With RPBE on rescaled PBEsol geometries, we obtain for a free-standing 0.99 nm diameter [110] nanowire of Ni in Fm-3m (18 atoms per repeat, 300 K, current along the wire) (remark: not checked against measurements) a Sharvin conductance at a Fermi-level offset of -0.2 eV of 15.1 G₀, a Sharvin conductance at a Fermi-level offset of -0.1 eV of 15.0 G₀, a Sharvin conductance at a Fermi-level offset of +0.1 eV of 14.9 G₀ and a Sharvin conductance at a Fermi-level offset of +0.2 eV of 14.9 G₀.
Calculations on a free-standing 1.05 nm diameter [10-10] nanowire of Re in P63/mmc (28 atoms per repeat, 300 K, current along the wire) with PBEsol + non-self-consistent spin-orbit coupling on rescaled r2SCAN geometries (remark: not checked against measurements; functionals differ widely on its moments) yield a G_ball of 5.86 G₀, a Sharvin conductance per unit area of 0.531 ×10¹⁵ S/m², a ballistic conductance per unit area normalised by its bulk value of 0.545 and a CRTA conductivity divided by the bulk value at identical τ of 0.194.
With RPBE on rescaled r2SCAN geometries, we obtain for a freestanding [010]-oriented nanowire, 0.57 nm in diameter, of dinickel silicide in Pnma (periodic Ni6Si3 cell of 9 atoms, current parallel to the wire, at 300 K) (remark: not checked against measurements; functionals differ widely on its moments) a Sharvin conductance at a Fermi-level offset of +0.1 eV of 2.23 G₀ and a Sharvin conductance at a Fermi-level offset of +0.2 eV of 2.89 G₀.
Calculations on a freestanding [001]-oriented nanowire, 0.64 nm in diameter, of ditantalum silicide in I4/mcm (periodic Ta6Si4 cell of 10 atoms, current parallel to the wire, at 300 K) with RPBE on rescaled r2SCAN geometries (remark: not checked against measurements; functionals differ widely on its moments) yield a Sharvin conductance at a Fermi-level offset of -0.2 eV of 2.52 G₀, a Sharvin conductance at a Fermi-level offset of -0.1 eV of 0.959 G₀, a Sharvin conductance at a Fermi-level offset of +0.1 eV of 0.663 G₀ and a Sharvin conductance at a Fermi-level offset of +0.2 eV of 1.00 G₀.
Calculations on a freestanding [100]-oriented nanowire, 0.75 nm in diameter, of Al3Ru2 in I4/mmm (periodic Al6Ru4 cell of 10 atoms, current parallel to the wire, at 300 K) with PBEsol on rescaled r2SCAN geometries (remark: not checked against measurements; functionals differ widely on its moments) yield a G_ball of 5.48 G₀, a Sharvin conductance per unit area of 0.968 ×10¹⁵ S/m², a ballistic conductance per unit area normalised by its bulk value of 1.97 and a CRTA conductivity divided by the bulk value at identical τ of 1.24.
Calculations on a freestanding [0001]-oriented nanowire, 0.84 nm in diameter, of Al3Ni2 in P-3m1 (periodic Al12Ni8 cell of 20 atoms, current parallel to the wire, at 300 K) with r2SCAN (remark: not checked against measurements) yield a G_ball of 7.66 G₀, a Sharvin conductance per unit area of 1.07 ×10¹⁵ S/m², a ballistic conductance per unit area normalised by its bulk value of 2.51 and a CRTA conductivity divided by the bulk value at identical τ of 1.37.
With RPBE on rescaled r2SCAN geometries, we obtain for a freestanding [001]-oriented nanowire, 0.86 nm in diameter, of iridium monosilicide in Pnma (periodic Ir13Si13 cell of 26 atoms, current parallel to the wire, at 300 K) (remark: not checked against measurements) a Sharvin conductance at a Fermi-level offset of -0.2 eV of 2.06 G₀, a Sharvin conductance at a Fermi-level offset of -0.1 eV of 2.48 G₀, a Sharvin conductance at a Fermi-level offset of +0.1 eV of 2.32 G₀ and a Sharvin conductance at a Fermi-level offset of +0.2 eV of 2.33 G₀.
With PBEsol + non-self-consistent spin-orbit coupling on rescaled r2SCAN geometries, we obtain for a freestanding [100]-oriented nanowire, 1.03 nm in diameter, of zirconium(III) nitride in Fm-3m (periodic Zr16N16 cell of 32 atoms, current parallel to the wire, at 300 K) (remark: not checked against measurements) a G_ball of 10.4 G₀, a Sharvin conductance per unit area of 0.977 ×10¹⁵ S/m², a ballistic conductance per unit area normalised by its bulk value of 0.928 and a CRTA conductivity divided by the bulk value at identical τ of 0.553.
With RPBE on rescaled PBEsol geometries, we obtain for a freestanding [100]-oriented nanowire, 2.11 nm in diameter, of cobalt monoaluminide in Pm-3m (periodic Al44Co44 cell of 88 atoms, current parallel to the wire, at 300 K) (remark: not checked against measurements) a G_ball of 24.0 G₀, a Sharvin conductance per unit area of 0.513 ×10¹⁵ S/m², a ballistic conductance per unit area normalised by its bulk value of 1.10, a CRTA conductivity divided by the bulk value at identical τ of 0.763 and a G↑/(G↑ + G↓) in the ballistic limit (↑ = majority spin) of 55 %.
Calculations on a freestanding [110]-oriented nanowire, 0.6 nm in diameter, of tantalum(IV) carbide in Fm-3m (periodic Ta4C4 cell of 8 atoms, current parallel to the wire, at 300 K) with PBEsol on rescaled r2SCAN geometries (remark: not checked against measurements; gapped, so only thermal carriers conduct and the value is very unsure) yield a G_ball of 0.383 G₀, a Sharvin conductance per unit area of 0.106 ×10¹⁵ S/m², a ballistic conductance per unit area normalised by its bulk value of 0.0981 and a CRTA conductivity divided by the bulk value at identical τ of 0.0203.
With r2SCAN, we obtain for a freestanding [111]-oriented nanowire, 0.63 nm in diameter, of triniobium aluminide in Pm-3n (periodic Al4Nb12 cell of 16 atoms, current parallel to the wire, at 300 K) (remark: not checked against measurements; partly reconstructed from the ideal cut; magnetic here, unlike the bulk, perhaps spuriously; functionals differ widely on its moments; its moments gain little, and may vanish with more k-points; gapped, so only thermal carriers conduct and the value is very unsure) a G_ball of 0.288 G₀, a Sharvin conductance per unit area of 0.0713 ×10¹⁵ S/m², a ballistic conductance per unit area normalised by its bulk value of 0.0697, a CRTA conductivity divided by the bulk value at identical τ of 0.0329 and a relative contribution of the higher-conductance spin channel to the ballistic conductance of 54 %.
With RPBE on rescaled r2SCAN geometries, we obtain for a freestanding [0001]-oriented nanowire, 0.45 nm in diameter, of IrAl3 in P63/mmc (periodic Al6Ir2 cell of 8 atoms, current parallel to the wire, at 300 K) (remark: not checked against measurements; partly reconstructed from the ideal cut; run without spin, though it may be magnetic) a Sharvin conductance at a Fermi-level offset of -0.2 eV of 1.95 G₀, a Sharvin conductance at a Fermi-level offset of -0.1 eV of 2.01 G₀, a Sharvin conductance at a Fermi-level offset of +0.1 eV of 1.30 G₀ and a Sharvin conductance at a Fermi-level offset of +0.2 eV of 2.40 G₀.
With PBEsol on rescaled r2SCAN geometries, we obtain for a freestanding [100]-oriented nanowire, 0.81 nm in diameter, of osmium monosilicide in Pm-3m (periodic Os6Si6 cell of 12 atoms, current parallel to the wire, at 300 K) (remark: not checked against measurements; functionals differ widely on its moments; its moments gain little, and may vanish with more k-points) a Sharvin conductance at a Fermi-level offset of -0.2 eV of 5.75 G₀, a Sharvin conductance at a Fermi-level offset of -0.1 eV of 5.50 G₀, a Sharvin conductance at a Fermi-level offset of +0.1 eV of 5.97 G₀ and a Sharvin conductance at a Fermi-level offset of +0.2 eV of 6.13 G₀.
With PBEsol on rescaled r2SCAN geometries, we obtain for a free-standing 0.82 nm diameter [100] nanowire of PtAl2 in Fm-3m (18 atoms per repeat, as Al12Pt6, 300 K, current along the wire) (remark: not checked against measurements) a Sharvin conductance at a Fermi-level offset of -0.2 eV of 2.99 G₀, a Sharvin conductance at a Fermi-level offset of -0.1 eV of 3.73 G₀, a Sharvin conductance at a Fermi-level offset of +0.1 eV of 3.58 G₀ and a Sharvin conductance at a Fermi-level offset of +0.2 eV of 2.01 G₀.
With PBEsol + non-self-consistent spin-orbit coupling on rescaled r2SCAN geometries, we obtain for a free-standing 0.96 nm diameter [100] nanowire of OsAl in Pm-3m (16 atoms per repeat, as Al8Os8, 300 K, current along the wire) (remark: not checked against measurements; partly reconstructed from the ideal cut) a G_ball of 8.74 G₀, a Sharvin conductance per unit area of 0.944 ×10¹⁵ S/m², a ballistic conductance per unit area normalised by its bulk value of 0.778 and a CRTA conductivity divided by the bulk value at identical τ of 0.428.
With r2SCAN, we obtain for a free-standing 0.59 nm diameter [10-10] nanowire of Ti in P63/mmc (8 atoms per repeat, 300 K, current along the wire) (remark: not checked against measurements; partly reconstructed from the ideal cut; magnetic here, unlike the bulk, perhaps spuriously; a lower magnetic state may have been missed) a G_ball of 0.996 G₀, a Sharvin conductance per unit area of 0.283 ×10¹⁵ S/m², a ballistic conductance per unit area normalised by its bulk value of 0.477, a CRTA conductivity divided by the bulk value at identical τ of 0.304 and a G↑/(G↑ + G↓) in the ballistic limit (↑ = majority spin) of 50 %.
Calculations on a free-standing 2.03 nm diameter [100] nanowire of TiSi2 in Fddd (with a the shortest axis and c the longest, 111 atoms per repeat, as Ti37Si74, 300 K, current along the wire) with r2SCAN (remark: not checked against measurements) yield a G_ball of 20.2 G₀, a Sharvin conductance per unit area of 0.481 ×10¹⁵ S/m², a ballistic conductance per unit area normalised by its bulk value of 0.719 and a CRTA conductivity divided by the bulk value at identical τ of 0.405.
With PBEsol on rescaled r2SCAN geometries, we obtain for a freestanding [100]-oriented nanowire, 0.61 nm in diameter, of rhodium monosilicide in Pnma (periodic Rh6Si6 cell of 12 atoms, current parallel to the wire, at 300 K) (remark: not checked against measurements; functionals differ widely on its moments) a G_ball of 2.47 G₀, a Sharvin conductance per unit area of 0.653 ×10¹⁵ S/m², a ballistic conductance per unit area normalised by its bulk value of 5.47 and a CRTA conductivity divided by the bulk value at identical τ of 11.8.
Calculations on a freestanding [100]-oriented nanowire, 1.95 nm in diameter, of molybdenum in Im-3m (60-atom repeat unit, axial transport at 300 K) with r2SCAN (remark: not checked against measurements) yield a Sharvin conductance at a Fermi-level offset of -0.2 eV of 33.0 G₀, a Sharvin conductance at a Fermi-level offset of -0.1 eV of 34.2 G₀, a Sharvin conductance at a Fermi-level offset of +0.1 eV of 27.6 G₀ and a Sharvin conductance at a Fermi-level offset of +0.2 eV of 35.1 G₀.
Calculations on a free-standing 0.45 nm diameter [100] nanowire of PdSi in Pnma (6 atoms per repeat, as Pd3Si3, 300 K, current along the wire) with PBEsol on rescaled r2SCAN geometries (remark: not checked against measurements; partly reconstructed from the ideal cut; gapped, so only thermal carriers conduct and the value is very unsure) yield a G_ball of 0.0038 G₀, a Sharvin conductance per unit area of 0.0019 ×10¹⁵ S/m², a ballistic conductance per unit area normalised by its bulk value of 0.0031 and a CRTA conductivity divided by the bulk value at identical τ of 0.0008.
With PBEsol, we obtain for a freestanding [110]-oriented nanowire, 1.27 nm in diameter, of cobalt metal in Fm-3m (30-atom repeat unit, axial transport at 300 K) (remark: not checked against measurements) a Sharvin conductance at a Fermi-level offset of -0.2 eV of 20.2 G₀, a Sharvin conductance at a Fermi-level offset of -0.1 eV of 19.6 G₀, a Sharvin conductance at a Fermi-level offset of +0.1 eV of 20.8 G₀ and a Sharvin conductance at a Fermi-level offset of +0.2 eV of 22.4 G₀.
Calculations on a freestanding [100]-oriented nanowire, 0.87 nm in diameter, of Ru2Si in Pnma (periodic Ru16Si8 cell of 24 atoms, current parallel to the wire, at 300 K) with r2SCAN (remark: not checked against measurements; partly reconstructed from the ideal cut) yield a G_ball of 2.32 G₀, a Sharvin conductance per unit area of 0.303 ×10¹⁵ S/m², a ballistic conductance per unit area normalised by its bulk value of 0.605 and a CRTA conductivity divided by the bulk value at identical τ of 0.679.
With RPBE on rescaled r2SCAN geometries, we obtain for a freestanding [100]-oriented nanowire, 0.77 nm in diameter, of diplatinum silicide in I4/mmm (periodic Pt8Si4 cell of 12 atoms, current parallel to the wire, at 300 K) (remark: not checked against measurements) a Sharvin conductance at a Fermi-level offset of -0.2 eV of 2.86 G₀, a Sharvin conductance at a Fermi-level offset of -0.1 eV of 1.37 G₀, a Sharvin conductance at a Fermi-level offset of +0.1 eV of 1.52 G₀ and a Sharvin conductance at a Fermi-level offset of +0.2 eV of 1.14 G₀.